| crystal | case | method | ⟨Al–O⟩ [Å] | ⟨Cu–O⟩ [Å] | mean bridged Cu–Cu separation [Å] | min. intermol. O-H dist. [Å] | shortest H···H contact between neighboring molecules [Å] | min. intermol. C-H dist. [Å] |
|---|---|---|---|---|---|---|---|---|
| solid Al2Cu2(OiPr)10 | molecular solid, space group P21/c, 2 f.u. per primitive cell, ordered approximation to the disordered crystal | rev-vdW-DF2 | 1.771 | 1.958 | 2.963 | 2.44 | 2.20 | 2.87 |